Simulation summary

formula & system & theory & remark & In 3d core-level binding energy shift relative to the In average in the defect-free film [eV] \\
\hline
low-density non-crystalline InGaZnO$_4$ (mass density 4.75 g/cm³) & In atom (neighbours O at 2.04, 2.06, 2.13, 2.21 and 2.23 Å; nearest metal Ga at 3.13 Å), defect-free, quenched sample 6 & r²SCAN ΔSCF & not checked against measurements; a learned potential made the glass & -0.44 \\